Calculated properties

r2SCAN+rVV10 predicts that the ligand transfer F* + AlCl(CH3)2 → CH3* + AlFCl(CH3), which hands CH3 to a top Al atom (originally bonded to 6 F) on α-AlF3(01-12) at its sixfold-coordinated site (1.92 nm² cell) (remark: the saddle may be that of another motion) has an interatomic C-Al distance in the activated complex (bond made by the reaction) of 3.30 Å, an interatomic Al-F distance in the activated complex (bond made by the reaction) of 1.82 Å, an aluminum-carbon distance in the transition-state geometry, for the bond that breaks of 1.96 Å, a fluorine-aluminum distance in the transition-state geometry, for the bond that breaks of 2.45 Å and a ν_imag of the transition state (lower bound) of 159 1/cm.